Si2CN4 (space group Aea2), Cr on C's site / DD-RSH-CAM / distance from the Cr atom to its nearest neighbour, N (charge +2) 1.79 Å / displacement of the Cr atom from the lattice site (charge +2) 1.36 Å / distance from the Cr atom to its nearest neighbour, N (charge +1) 1.70 Å / displacement of the Cr atom from the lattice site (charge +1) 1.08 Å / distance from the Cr atom to its nearest neighbour, N (charge 0) 1.65 Å / displacement of the Cr atom from the lattice site (charge 0) 1.03 Å